| Crystal | Symmetry | Theory | Result |
|---|---|---|---|
| MoWO3 | R-3 | r²SCAN+U | crystal density 9.07 g/cc; signed distance to the hull of all other phases (positive above) 168 meV per atom |
| BiIn2BaSb | Pnma | r²SCAN+rVV10 | crystal density 6.82 g/cc; signed distance to the hull of all other phases (positive above) -23 meV per atom; atomization energy per atom 3.19 eV/atom |
| Ti6Fe2O15 | Pmm2 | r²SCAN+U | crystal density 4.15 g/cc |
| CoMg2Se3 | R-3m | r²SCAN+rVV10 | crystal density 4.94 g/cc; signed distance to the hull of all other phases (positive above) 85 meV per atom; atomization energy per atom 3.79 eV/atom |